crystal  system  functional  remark  change in the vacuum energy level from the adsorbate-free to the adsorbate-covered surface [eV]
bare monoclinic-phase HfO2 (-111) substrate  reacted WCl6 (split into Cl5W (on Hf and O) and Cl (on Hf)), coverage 0.76 × 10¹⁴ cm⁻²  r2SCAN on r2SCAN+rVV10 geometries  other products may be lower  0.42